Calculated properties

Ga4Se3S [P3m1] | PBE+D3(BJ) | m_e* 0.13 m0
InGa2Al3N6 [#156] | RPBE | m_e* 0.23 m0
LaBaPI2 [P-6m2], at 6 GPa | r2SCAN (remark: doubtful: the gap is so narrow that the bands may be inverted) | m_e* 1.94 m0
Pb7S4Se3 [R-3m], +2.25% uniaxial strain along [0001], other dimensions held | PBE | m_e* 0.15 m0